First-principles data

Task: estimate the r2SCAN result for Mn in dilute solid solution in Co2Ta9S6 (P-62m) (remark: it replaces Co).
Answer: heat of solution ΔH_sol at the solubility limit 0.34 eV, ΔV 0.9 Å³ per solute atom and impurity moment μ_imp 0.6 Bohr magnetons

Q: What does r2SCAN give for a neutral missing Y atom in B-type yttrium(III) oxide (4i site at (0.14, 0, 0.49), Y-rich conditions)?
A: The E_form is 13.1 eV.